{"compound": "Ca8AgN4", "space_group": "I4/m", "method": "r²SCAN", "enthalpy of formation [eV/atom]": -0.77}
{"compound": "Hg2SnF8", "space_group": "C2/m, #12", "method": "r²SCAN", "enthalpy of formation [eV/atom]": -2.11}
{"compound": "Y2MnSnO6", "space_group": "R3, #146", "method": "r2SCAN+U", "enthalpy of formation [eV/atom]": -2.94}
{"compound": "C37H28O4", "space_group": "I-4", "method": "r2SCAN+rVV10", "enthalpy of formation [eV/atom]": 0.04}
{"compound": "La6PdZn", "space_group": "I4/mmm, #139", "method": "r²SCAN", "enthalpy of formation [eV/atom]": -0.28}
{"compound": "Tl2VIBr5", "space_group": "Imm2", "method": "r2SCAN+U+rVV10", "enthalpy of formation [eV/atom]": -0.83}
{"compound": "Np2H2Br3Cl", "space_group": "P3m1, #156", "method": "r2SCAN+rVV10", "enthalpy of formation [eV/atom]": -1.64}
{"compound": "YScZr2P4", "space_group": "P2/m, #10", "method": "r²SCAN", "enthalpy of formation [eV/atom]": -1.65}
{"compound": "Pd2CuZn3", "space_group": "P-3m1, #164", "method": "r²SCAN", "enthalpy of formation [eV/atom]": -0.41}
{"compound": "Cs4CrS4", "space_group": "P42/nmc", "method": "r2SCAN+rVV10", "enthalpy of formation [eV/atom]": -1.28}
{"compound": "CaAg5SbO6", "space_group": "P-31c", "method": "r²SCAN", "enthalpy of formation [eV/atom]": -1.10}
{"compound": "RbPBr3", "space_group": "P-1, #2", "method": "r2SCAN+rVV10", "enthalpy of formation [eV/atom]": -0.96}
{"compound": "Sr2Zn2Sn", "space_group": "C2/m, #12", "method": "r²SCAN", "enthalpy of formation [eV/atom]": -0.43}
{"compound": "Rb2Ag2BaCl6", "space_group": "C2/m, #12", "method": "r2SCAN+rVV10", "enthalpy of formation [eV/atom]": -1.81}
{"compound": "TaMnPt14", "space_group": "P4/mmm, #123", "method": "r²SCAN", "enthalpy of formation [eV/atom]": -0.35}
{"compound": "YPuAs2", "space_group": "R-3m, #166", "method": "r²SCAN", "enthalpy of formation [eV/atom]": -1.62}